Calculated properties

1. Ru6Ga5Al (Cmmm): r²SCAN absorption cross section per particle volume (C_abs/V) for a small sphere immersed in water, 400 to 700 nm 22 μm²/μm³, absorption cross section per particle volume (C_abs/V) for a small sphere immersed in water, 700 to 1350 nm 5.8 μm²/μm³
2. Au2Zn2Sb (I4/mmm): r²SCAN absorption cross section per particle volume (C_abs/V) for a small sphere immersed in water, 400 to 700 nm 11 μm²/μm³, absorption cross section per particle volume (C_abs/V) for a small sphere immersed in water, 700 to 1350 nm 3.3 μm²/μm³
3. Mg2Pd3Au3 (Pmmm): r²SCAN absorption cross section per particle volume (C_abs/V) for a small sphere immersed in water, 400 to 700 nm 19 μm²/μm³, absorption cross section per particle volume (C_abs/V) for a small sphere immersed in water, 700 to 1350 nm 4.2 μm²/μm³
4. Hf3Zr2Rh3 (Immm): r²SCAN absorption cross section per particle volume (C_abs/V) for a small sphere immersed in water, 400 to 700 nm 16 μm²/μm³, absorption cross section per particle volume (C_abs/V) for a small sphere immersed in water, 700 to 1350 nm 4.2 μm²/μm³
5. Y8GaSe4S3 (R-3m): r²SCAN absorption cross section per particle volume (C_abs/V) for a small sphere immersed in water, 400 to 700 nm 31 μm²/μm³, absorption cross section per particle volume (C_abs/V) for a small sphere immersed in water, 700 to 1350 nm 13 μm²/μm³
6. MgHfZr2N (P4/mmm): r²SCAN absorption cross section per particle volume (C_abs/V) for a small sphere immersed in water, 400 to 700 nm 15 μm²/μm³, absorption cross section per particle volume (C_abs/V) for a small sphere immersed in water, 700 to 1350 nm 5.7 μm²/μm³
7. Sb2Te3 (Fdd2): r2SCAN+rVV10 absorption cross section per particle volume (C_abs/V) for a small sphere immersed in water, 400 to 700 nm 10 μm²/μm³, absorption cross section per particle volume (C_abs/V) for a small sphere immersed in water, 700 to 1350 nm 2.4 μm²/μm³
8. kagome metal CsTi3Bi5: r2SCAN+rVV10 absorption cross section per particle volume (C_abs/V) for a small sphere immersed in water, 400 to 700 nm 15 μm²/μm³, absorption cross section per particle volume (C_abs/V) for a small sphere immersed in water, 700 to 1350 nm 7.3 μm²/μm³
9. Pd4ZnIn3 (P4/mmm): r²SCAN absorption cross section per particle volume (C_abs/V) for a small sphere immersed in water, 400 to 700 nm 32 μm²/μm³, absorption cross section per particle volume (C_abs/V) for a small sphere immersed in water, 700 to 1350 nm 2.0 μm²/μm³
10. SrLaMg2 (P4/mmm): r²SCAN absorption cross section per particle volume (C_abs/V) for a small sphere immersed in water, 400 to 700 nm 26 μm²/μm³, absorption cross section per particle volume (C_abs/V) for a small sphere immersed in water, 700 to 1350 nm 6.5 μm²/μm³
11. Sc2Pd3Ge2 (C2/m): r²SCAN absorption cross section per particle volume (C_abs/V) for a small sphere immersed in water, 400 to 700 nm 14 μm²/μm³, absorption cross section per particle volume (C_abs/V) for a small sphere immersed in water, 700 to 1350 nm 4.9 μm²/μm³
12. MnCuAl2 (P4/mmm): r²SCAN absorption cross section per particle volume (C_abs/V) for a small sphere immersed in water, 400 to 700 nm 16 μm²/μm³, absorption cross section per particle volume (C_abs/V) for a small sphere immersed in water, 700 to 1350 nm 7.9 μm²/μm³